C$_{34}$H$_{30}$N$_{4}$O$_{2}$ in P$\bar{1}$, #2 by r2SCAN+rVV10 => minimum H–O interatomic distance 1.02 Å, minimum C–H interatomic distance 1.08 Å, minimum C–N interatomic distance 1.32 Å, minimum C–O interatomic distance 1.35 Å, distance between nearest carbon atoms 1.39 Å
NpHIBr in R3m, #160 by r2SCAN+rVV10 => minimum Np–H interatomic distance 2.33 Å, minimum Np–Br interatomic distance 3.01 Å, minimum H–I interatomic distance 3.16 Å
BaSr$_{2}$Ca$_{10}$ in Fmmm, #69 by DFT (r2SCAN) => distance between nearest calcium atoms 3.72 Å, distance between nearest strontium atoms 3.73 Å, minimum Ba–Ca interatomic distance 4.70 Å
TlH2PO3 in Pna21 by DFT (r2SCAN) => minimum H–O interatomic distance 1.01 Å, minimum H–P interatomic distance 1.40 Å, minimum P–O interatomic distance 1.50 Å, minimum Tl–O interatomic distance 2.54 Å
Zr$_{3}$Mo in P4/mmm, #123 by DFT (r2SCAN) => minimum Zr–Mo interatomic distance 2.87 Å, distance between nearest zirconium atoms 3.16 Å
LaVGe in P4/nmm, #129 by DFT (r2SCAN) => minimum V–Ge interatomic distance 2.63 Å, minimum La–Ge interatomic distance 3.10 Å
Ba$_{3}$In$_{2}$ in C2/c, #15 by DFT (r2SCAN) => distance between nearest indium atoms 2.91 Å, minimum Ba–In interatomic distance 3.55 Å, distance between nearest barium atoms 3.77 Å
Ba$_{3}$MgAu in C2/m, #12 by DFT (r2SCAN) => minimum Ba–Au interatomic distance 3.29 Å, distance between nearest magnesium atoms 3.36 Å
CsSrSbCl$_{6}$ in P312, #149 by r2SCAN+rVV10 => minimum Sb–Cl interatomic distance 2.67 Å, minimum Sr–Cl interatomic distance 2.88 Å, minimum Cs–Cl interatomic distance 3.43 Å
MgZnSi$_{2}$O$_{6}$ in C2/c, #15 by DFT (r2SCAN) => minimum Si–O interatomic distance 1.61 Å, minimum Zn–O interatomic distance 1.93 Å, minimum Mg–O interatomic distance 2.03 Å
TbB2 in P6/mmm by DFT (r2SCAN) => distance between nearest boron atoms 1.91 Å, minimum Tb–B interatomic distance 2.73 Å
Hf$_{3}$VFe$_{4}$ in P4/mmm, #123 by DFT (r2SCAN) => minimum V–Fe interatomic distance 2.59 Å, minimum Hf–Fe interatomic distance 2.69 Å
PtAsSe$_{4}$ in C2/m, #12 by r2SCAN+rVV10 => minimum Pt–Se interatomic distance 2.51 Å, minimum As–Se interatomic distance 2.60 Å
Mg$_{5}$Rh in C2/m, #12 by DFT (r2SCAN) => minimum Mg–Rh interatomic distance 2.66 Å, distance between nearest magnesium atoms 2.96 Å
Ni$_{2}$HfGe in P6$_{3}$/mmc, #194 by DFT (r2SCAN) => minimum Ni–Ge interatomic distance 2.42 Å, minimum Ni–Hf interatomic distance 2.67 Å
C20H15AuN2Sn in C2/c by r2SCAN+rVV10 => minimum H–C interatomic distance 1.08 Å, minimum N–C interatomic distance 1.16 Å, distance between nearest carbon atoms 1.39 Å, minimum Au–C interatomic distance 1.97 Å, minimum Sn–C interatomic distance 2.13 Å
C15H18N4O2 in P-1 by r2SCAN+rVV10 => minimum H–O interatomic distance 0.99 Å, minimum C–H interatomic distance 1.08 Å, minimum C–N interatomic distance 1.32 Å, minimum C–O interatomic distance 1.36 Å, distance between nearest carbon atoms 1.37 Å
FePt$_{4}$Au in P4/mmm, #123 by DFT (r2SCAN) => minimum Fe–Pt interatomic distance 2.65 Å, distance between nearest gold atoms 2.76 Å, distance between nearest platinum atoms 2.76 Å
Na4Sc3AlS8 in R-3m by DFT (r2SCAN) => minimum Al–S interatomic distance 2.49 Å, minimum Sc–S interatomic distance 2.58 Å, minimum Na–S interatomic distance 2.83 Å
PdAuSb$_{4}$ in P2$_{1}$/c, #14 by DFT (r2SCAN) => minimum Pd–Sb interatomic distance 2.69 Å, minimum Au–Sb interatomic distance 2.78 Å
Sr2Au4Ge3Si in P-4m2 by DFT (r2SCAN) => minimum Au–Ge interatomic distance 2.57 Å, minimum Au–Si interatomic distance 2.59 Å, minimum Sr–Ge interatomic distance 3.39 Å
UTaN2 in Pnma by DFT (r2SCAN) => minimum Ta–N interatomic distance 2.15 Å, minimum U–N interatomic distance 2.36 Å
Pd$_{6}$Cu$_{5}$Al in Cmmm, #65 by DFT (r2SCAN) => minimum Pd–Al interatomic distance 2.56 Å, minimum Pd–Cu interatomic distance 2.57 Å
CaYIr$_{4}$ in F$\bar{4}$3m, #216 by DFT (r2SCAN) => distance between nearest iridium atoms 2.66 Å, minimum Ca–Ir interatomic distance 3.12 Å, minimum Y–Ir interatomic distance 3.12 Å